Simulation summary

MgZnLa2In2 (Immm, No. 71) by PBEsol (remark: without LO-TO splitting) -> maximum zone-center phonon frequency (no LO-TO splitting) 239 1/cm
SnCd2S2Se (I4mm) by MACE-MPA-0 (machine-learned potential) (remark: without LO-TO splitting) -> maximum zone-center phonon frequency (no LO-TO splitting) 203 1/cm
LiCaBN2 (I-4m2) by LDA (remark: without LO-TO splitting) -> maximum zone-center phonon frequency (no LO-TO splitting) 1708 1/cm
Zr2Ti5C3N4 (R3m, No. 160) by PET-OMat-S (machine-learned potential) (remark: without LO-TO splitting) -> maximum zone-center phonon frequency (no LO-TO splitting) 682 1/cm
Hf2ZrN (Cmmm) by PET-MAD-S 1.6 (machine-learned potential) (remark: without LO-TO splitting) -> maximum zone-center phonon frequency (no LO-TO splitting) 574 1/cm
Pb2SSe (R3m) by rVV10 (remark: without LO-TO splitting) -> maximum zone-center phonon frequency (no LO-TO splitting) 192 1/cm
TaNbV2GeSi (Pm, No. 6) by PET-OMat-S (machine-learned potential) (remark: without LO-TO splitting) -> maximum zone-center phonon frequency (no LO-TO splitting) 406 1/cm
CaCo2Sn2 (I4/mmm) by PBEsol (remark: without LO-TO splitting) -> maximum zone-center phonon frequency (no LO-TO splitting) 259 1/cm